r²SCAN+rVV10//rev-vdW-DF2 run on CH3CH(CH3)OH adsorbed on the Ir(111) surface with 1.9 preadsorbed Cp ligands per nm², 1.61 nm² cell (remark: the same calculation in rev-vdW-DF2 missed its lab check on clean surfaces; the layer has a lower arrangement that the search missed; the clean surface's cell may differ in width; it binds differently on the clean surface) finished: ΔE_ads relative to the clean surface (positive = weaker adsorption) = 0.21 eV
r²SCAN run on W incorporated on an interfacial Al lattice site in a commensurate NiAl(110)/Ru(0001) heterostructure, substituting on the most open Al site, one solute atom per 0.93 nm², matched at 8:15 surface cells, rotated by 30°, Ru strained by -0.2% and -2.2% (remark: not checked against measurements; an idealized interface, with no sites tried inside the Ru) finished: segregation energy from substitutional solution in the NiAl bulk (negative when the solute is bound) = -0.70 eV
LAK ΔSCF on r²SCAN geometries run on amorphous In-Ga-Zn oxide (In:Ga:Zn = 1:3:2), Zn atom (neighbours O at 1.94, 1.95 and 2.05 Å; H at 1.76 Å; nearest metal Zn at 2.62 Å; 1.76 Å from the defect) at an O vacancy holding two H (charge +2; as one H on metal and a hydroxyl; the missing O was bonded to 1 Ga and 3 Zn; nearest metals Zn at 1.8 Å, Zn at 1.9 Å, Ga at 2.2 Å, Zn at 2.9 Å and Ga at 3.3 Å) (remark: not checked against measurements; a learned potential made the glass; without the cell's charged background, about 0.2 eV higher per unit of positive charge) finished: Zn 2p XPS binding energy shift vs. the mean over Zn atoms in the defect-free film = 0.28 eV
binary-encounter-Bethe (BEB) theory on G0W0 levels//ωB97X-D3(BJ) run on gaseous Al(NCO)3, name: tris(isocyanato)aluminium (remark: not checked against measurements) finished: electron energy at the peak of the ionisation cross section = 90 eV
optB88-vdW//rev-vdW-DF2 run on reaction NH3* + O* → NH2* + OH* on Si/Ti-terminated C54-TiSi2(131) (axes a < b < c) (remark: not checked against measurements) finished: reaction energy with each species adsorbed separately = 0.73 eV
LDA run on In-substituted polar orthorhombic HfO2 with In on 6.25% of cation sites and 1.56% of the O sites vacant to compensate it, (001) film at +2% biaxial strain, one quasi-random Hf30In2O63 cell, uniform polarization reversal through the tetragonal structure (remark: not checked against measurements; the tetragonal structure is no minimum here, so the path may pass by others) finished: energy of the polarization-reversed state with respect to the starting state, for a fixed dopant arrangement = 0.9 meV per formula unit, switched charge density along c divided by two (Ps) = 47.2 μC cm⁻²
GGA-PBEsol run on α-cristobalite SiO2(101) surface with 4.9 single silanol groups per nm², band of the Si-O stretch of OH bonded to Hf and Si (one mode per cell) at the reacting site before the step O-HfCl3* + MeOH → O-HfCl2(OMe)* + HCl (earlier: HfCl4 binds at O-H and loses Cl as HCl), 1.6 nm² cell finished: average length of the stretching bonds = 1.685 Å
r²SCAN with a full core hole run on amorphous oxide of In and Zn in the atomic ratio 5:1, O atom (neighbours In at 2.08 Å (which has 6 O), In at 2.09 Å (5 O), Zn at 2.15 Å (5 O), Zn at 2.36 Å (5 O)), defect-free, quenched sample 3, 1 eV broadening, energy scale calibrated to ZnO's measured peak (remark: such values missed their lab check; a learned potential made the glass) finished: oxygen K-edge XAS onset (0.25 Mb cross-section threshold) = 531.29 eV, centroid energy of the O K-edge absorption spectrum between 528 and 548 eV = 538.28 eV, O K-edge XAS peak position (1st of 4 peaks) = 532.9 eV, photon energy of O K-edge absorption peak 2 of 4 = 534.5 eV, oxygen K-edge NEXAFS peak position (3rd peak out of 4) = 536.9 eV, position of the 4th of 4 absorption peaks at the O K edge = 546.2 eV
optB88-vdW on rev-vdW-DF2 geometries run on unmodified NiAl (110) surface, ordered monolayer of the thiol C10H5F17S (R-SH → RS* + ½ H2, R = 1H,1H,2H,2H-perfluorodecyl), 2.89 molecules per nm², 1 per cell (remark: not checked against measurements; noisy by about 0.05 eV) finished: Φ_bare = 4.90 eV
HSE run on α-Al2O3 [R-3c], Ca on Al's site next to Ca on Al's site, in its lowest form at each charge (remark: the supercell may bias an open shell's anisotropy; not checked against measurements) finished: lowest diagonal component of the elastic dipole tensor in its principal axes, for charge state -1 and a Fermi level at the valence band edge (positive if it swells the crystal) = 23.4 eV, elastic dipole tensor, middle principal component, q = -1, EF at VBM, positive if the defect expands the lattice = 43.2 eV, maximum principal elastic dipole, charge -1, EF − E_VBM = 0 (positive for expansion) = 50.7 eV
ωB97M-V/SMD//B3LYP-D4 run on Si–N bond cleavage in Si(CH2SiH3)(OH)2-NHSiH3 (a cluster model of SiCN) by H2F3⁻ in aqueous solution, 3 further explicit waters, etchant at 1 mol/L, associative path (remark: this method missed its lab check) finished: ΔEel(separated reactants → reactant complex) = -50.5 kJ mol⁻¹, ΔE‡_el (separated reactants → TS1, Si-F bond formation) = -32.0 kJ mol⁻¹, electronic energy ΔE of the addition intermediate referenced to the free reactants = -81.4 kJ mol⁻¹, ΔE(TS2, Si–N cleavage) relative to separated reactants = -84.7 kJ mol⁻¹, E_elec(PC) rel. to isolated reactants = -116.2 kJ mol⁻¹
r²SCAN+rVV10 run on β-Si3N4(0001) with surface densities of 6.0 nm⁻² for NH2 and 6.0 nm⁻² for NH, band of the N-H stretch of hydrogen-bonded NH bonded to Mo and Si (one mode per cell) at the reacting site after the step N-H* + Mo(NtBu)2(NMe2)2 → N-Mo(NtBu)2(NMe2)* + HNMe2, 1.5 nm² cell (remark: the product may have lower forms) finished: average length of the stretching bonds = 1.025 Å, longitudinal interatomic force constant (Cartesian IFC) of the bond = 36.8 eV/Å², H···N hydrogen bond distance = 2.07 Å
LC-ωPBE-D3(BJ)/SMD//B3LYP-D4 run on oxalic-acid wet-etch step cleaving the Ta-O bond of TaO(OH)2-OTaO(OH)2, a cluster representing Ta2O5, in water, 3 further explicit waters, etchant at 1 mol/L, a path on which the metal first binds the new group (remark: this method missed its lab check; the metal has fewer neighbors than in many solids, so may react far more easily than its film; the metal may hold too few waters; ωB97M-V's barriers on metals are below measured ones; forms with a further bridge, which can be much lower, were left out) finished: ΔG‡ at 25 °C (maximum rise in G from the reactants or any prior minimum) = 65.2 kJ mol⁻¹, log10(k_Eyring/s⁻¹) per bond at 25 °C with 1 mol/L etchant = 1.4
RPBE//rev-vdW-DF2 run on SiH2Cl* on CsCl-structured RuSi(110), Ru/Si-terminated, precovered with 14.4 Si nm⁻², 0.97 nm² cell (remark: the same calculation in rev-vdW-DF2 missed its lab check on clean surfaces; the surface itself rearranges) finished: energy of formation from SiH4(g), HCl(g) and H2(g) = -0.72 eV, ΔE_ads relative to the clean surface (positive = weaker adsorption) = 0.80 eV
PBE0-D3(BJ) on r²SCAN+rVV10 geometries run on Si32C16O48H32 model of organosilicate glass (SiCOH) in which one bridge in four is CH2, reaction Si-C + HBr → Si-Br + H-C of one molecule with one Si-C bond, at one 1.87 Å bond picked for a low transition state, with the attacked Si bonded to 2 O and 2 C, and the leaving C to 2 H and 2 Si at angles of 109°, 110° and 111° to the bond (remark: the same calculation in r2SCAN+rVV10 missed its lab check on reaction energies; the glass is a bond-switching model) finished: reaction energy ΔE referenced to the isolated molecule and the bare glass, negative if favorable = 0.04 eV
HSE06 on r²SCAN geometries run on amorphous 3:2:1 indium-gallium-zinc oxide, Zn atom (bonded to 4 O; to 5 O without the defect; 2.28 Å from the defect) at an O vacancy holding one H (charge +1; as H on metal; the missing O was bonded to 1 In, 1 Ga and 2 Zn; nearest metals In at 2.0 Å, Zn at 2.1 Å, Zn at 2.3 Å, Ga at 2.5 Å and In at 3.6 Å) (remark: such values missed their lab check; a learned potential made the glass; includes a lasting rearrangement of the glass) finished: electric quadrupole interaction constant C_Q(⁶⁷Zn) = 16.6 MHz